First-principles data

Calculations on Ta on Al's site in InAl3P4 (space group P-43m) (an ordered alloy) with r²SCAN with HSE06 band edges yield a zero-phonon transition energy for hole capture by the q = 0 defect of 1.37 eV, a reorganization energy for hole capture by the q = 0 defect of 0.14 eV and a full width at half maximum of the emission band at room temperature for hole capture at charge 0 of 0.20 eV.
Calculations on Au in an interstitial position in ordered Hf0.5Zr0.5O2 (space group Cmmm, No. 65) with r²SCAN with HSE06 band edges (remark: a lower state may be missing; the carriers may be the host's own) yield a zero-phonon transition energy for hole capture by the q = -1 defect of 3.19 eV, a reorganization energy for hole capture by the q = -1 defect of 1.18 eV, a mean phonon energy E_ph for capture of a hole by the -1 charge state of 49 meV, a classical nonradiative hole-trapping barrier (defect charge -1 before capture) of 0.86 eV and a full width at half maximum of the emission band at room temperature for hole capture at charge -1 of 0.66 eV.
With hybrid DFT (HSE06), we obtain for an Ag atom occupying a Zn lattice site in orthorhombic ordered Mg0.5Zn0.5O (space group Pmc21, No. 26) (an ordered alloy) a zero-phonon line energy E_ZPL for capture of an electron by the defect with charge 0 of 2.11 eV, a reorganisation energy λ for electron capture by a centre of charge 0 of 0.96 eV, a mean phonon energy E_ph for capture of an electron by the 0 charge state of 63 meV, a lower bound on the electron–phonon coupling strength (Huang–Rhys S) for electron capture at defect charge 0 of 15.2, a classical electron capture barrier ΔE_b (initial charge 0) of 0.34 eV and a vertical emission energy for radiative electron capture by the 0 state of 1.15 eV.
With r²SCAN+rVV10 with HSE06 band edges, we obtain for Bi on Se's site in MgZnSe2 (space group P-4m2) (an ordered alloy) (remark: this method missed its lab check on levels) a zero-phonon transition energy for hole capture by the q = -1 defect of 1.83 eV, a reorganization energy for hole capture by the q = -1 defect of 0.44 eV, a mean phonon energy E_ph for capture of a hole by the -1 charge state of 27 meV, a lower-bound estimate of the Huang–Rhys parameter S for hole trapping in charge state -1 of 16.3, a classical nonradiative hole-trapping barrier (defect charge -1 before capture) of 1.09 eV and a full width at half maximum of the emission band at room temperature for hole capture at charge -1 of 0.37 eV.
With r²SCAN with HSE06 band edges, we obtain for interstitial Al in Zn4SeS3 (space group P-43m) (an ordered alloy) (remark: a lower state may be missing; the guest may have taken a host atom's site) a zero-phonon transition energy for hole capture by the q = +1 defect of 1.67 eV, a reorganization energy for hole capture by the q = +1 defect of 0.56 eV, a mean phonon energy E_ph for capture of a hole by the +1 charge state of 37 meV, a lower-bound estimate of the Huang–Rhys parameter S for hole trapping in charge state +1 of 15.0, a classical nonradiative hole-trapping barrier (defect charge +1 before capture) of 0.55 eV and a full width at half maximum of the emission band at room temperature for hole capture at charge +1 of 0.43 eV.
Calculations on Sb on Mg's site in Mg3CdTe4 (space group P-43m) (an ordered alloy) with r²SCAN+rVV10 with HSE06 band edges yield a zero-phonon transition energy for hole capture by the q = 0 defect of 1.72 eV, a reorganization energy for hole capture by the q = 0 defect of 0.79 eV, a mean phonon energy E_ph for capture of a hole by the 0 charge state of 11 meV, a lower-bound estimate of the Huang–Rhys parameter S for hole trapping in charge state 0 of 72.0, a classical nonradiative hole-trapping barrier (defect charge 0 before capture) of 0.27 eV and a full width at half maximum of the emission band at room temperature for hole capture at charge 0 of 0.48 eV.
Calculations on Ag in an interstitial position in monoclinic ordered Ga0.125Al0.875N (space group Cm, No. 8) (an ordered alloy) with hybrid DFT (HSE06) (remark: a lower state may be missing; this method missed its lab check on levels) yield a zero-phonon line energy E_ZPL for capture of an electron by the defect with charge +2 of 4.81 eV, a reorganisation energy λ for electron capture by a centre of charge +2 of 0.63 eV, a mean phonon energy E_ph for capture of an electron by the +2 charge state of 72 meV, a lower bound on the electron–phonon coupling strength (Huang–Rhys S) for electron capture at defect charge +2 of 8.8, a classical electron capture barrier ΔE_b (initial charge +2) of 6.97 eV and a vertical emission energy for radiative electron capture by the +2 state of 4.18 eV.
Calculations on an Au atom occupying a Ga lattice site in cubic ordered Ga0.75Al0.25P (space group P-43m, No. 215) (an ordered alloy) with DD-RSH-CAM yield a zero-phonon transition energy for hole capture by the q = -2 defect of 1.25 eV, a reorganization energy for hole capture by the q = -2 defect of 0.18 eV, a mean phonon energy E_ph for capture of a hole by the -2 charge state of 31 meV, a lower-bound estimate of the Huang–Rhys parameter S for hole trapping in charge state -2 of 5.9, a classical nonradiative hole-trapping barrier (defect charge -2 before capture) of 1.54 eV and a PL band maximum ħω_max for radiative capture of a VBM hole in charge state -2 of 1.06 eV.
With r²SCAN with HSE06 band edges, we obtain for a Pd atom occupying a Li lattice site in LiNbO3-type lithium tantalate (remark: a charge may not be stable) a zero-phonon line energy E_ZPL for capture of an electron by the defect with charge +2 of 2.96 eV, a reorganisation energy λ for electron capture by a centre of charge +2 of 1.22 eV, a mean phonon energy E_ph for capture of an electron by the +2 charge state of 65 meV, a lower bound on the electron–phonon coupling strength (Huang–Rhys S) for electron capture at defect charge +2 of 18.7, a classical electron capture barrier ΔE_b (initial charge +2) of 0.62 eV and a FWHM at room temperature of the luminescence from electron capture by a centre of charge +2 of 0.72 eV.
Calculations on a Fe atom occupying a Zn lattice site in cubic ordered Mg0.25Zn0.75Se (space group P-43m, No. 215) (an ordered alloy) with r²SCAN with HSE06 band edges (remark: this method missed its lab check on levels) yield a zero-phonon line energy E_ZPL for capture of an electron by the defect with charge +1 of 1.75 eV, a reorganisation energy λ for electron capture by a centre of charge +1 of 0.30 eV, a mean phonon energy E_ph for capture of an electron by the +1 charge state of 24 meV, a lower bound on the electron–phonon coupling strength (Huang–Rhys S) for electron capture at defect charge +1 of 12.4, a classical electron capture barrier ΔE_b (initial charge +1) of 1.79 eV and a FWHM at room temperature of the luminescence from electron capture by a centre of charge +1 of 0.30 eV.
Calculations on Pt on In's site in InAl3As4 (space group P-43m) (an ordered alloy) with DD-RSH-CAM yield a zero-phonon transition energy for hole capture by the q = -1 defect of 1.15 eV, a reorganization energy for hole capture by the q = -1 defect of 0.26 eV, a mean phonon energy E_ph for capture of a hole by the -1 charge state of 25 meV, a lower-bound estimate of the Huang–Rhys parameter S for hole trapping in charge state -1 of 10.5, a classical nonradiative hole-trapping barrier (defect charge -1 before capture) of 0.74 eV and a PL band maximum ħω_max for radiative capture of a VBM hole in charge state -1 of 0.88 eV.
With DD-RSH-CAM, we obtain for a S atom occupying an O lattice site in cubic lanthanum oxide (space group Ia-3, No. 206) a zero-phonon transition energy for hole capture by the q = -1 defect of 5.43 eV, a reorganization energy for hole capture by the q = -1 defect of 0.91 eV, a mean phonon energy E_ph for capture of a hole by the -1 charge state of 48 meV, a lower-bound estimate of the Huang–Rhys parameter S for hole trapping in charge state -1 of 18.9, a classical nonradiative hole-trapping barrier (defect charge -1 before capture) of 5.63 eV and a PL band maximum ħω_max for radiative capture of a VBM hole in charge state -1 of 4.52 eV.
With hybrid DFT (HSE06), we obtain for Ru in an interstitial position in rhombohedral bismuth telluride (space group R-3m, No. 166) (remark: a lower state may be missing; a charge may not be stable; this method missed its lab check on levels) a zero-phonon transition energy for hole capture by the q = +1 defect of 0.60 eV, a reorganization energy for hole capture by the q = +1 defect of 0.14 eV, a mean phonon energy E_ph for capture of a hole by the +1 charge state of 12 meV, a lower-bound estimate of the Huang–Rhys parameter S for hole trapping in charge state +1 of 11.3, a classical nonradiative hole-trapping barrier (defect charge +1 before capture) of 0.38 eV and a PL band maximum ħω_max for radiative capture of a VBM hole in charge state +1 of 0.46 eV.
With hybrid DFT (HSE06), we obtain for a Si atom occupying a Se lattice site in cubic ordered Mg0.125Zn0.875Se (space group F-43m, No. 216) (an ordered alloy, on the 16e site with 4 Zn neighbours at a mean 2.47 Å) a zero-phonon line energy E_ZPL for capture of an electron by the defect with charge 0 of 1.26 eV, a reorganisation energy λ for electron capture by a centre of charge 0 of 0.45 eV, a mean phonon energy E_ph for capture of an electron by the 0 charge state of 26 meV, a lower bound on the electron–phonon coupling strength (Huang–Rhys S) for electron capture at defect charge 0 of 17.3, a classical electron capture barrier ΔE_b (initial charge 0) of 0.37 eV and a vertical emission energy for radiative electron capture by the 0 state of 0.81 eV.
With hybrid DFT (HSE06), we obtain for Pt in an interstitial position in hafnon (hafnium silicate) (remark: a lower state may be missing; a charge may not be stable; this method missed its lab check on levels) a zero-phonon line energy E_ZPL for capture of an electron by the defect with charge +1 of 4.20 eV, a reorganisation energy λ for electron capture by a centre of charge +1 of 1.66 eV, a mean phonon energy E_ph for capture of an electron by the +1 charge state of 63 meV, a lower bound on the electron–phonon coupling strength (Huang–Rhys S) for electron capture at defect charge +1 of 26.3, a classical electron capture barrier ΔE_b (initial charge +1) of 0.97 eV and a vertical emission energy for radiative electron capture by the +1 state of 2.54 eV.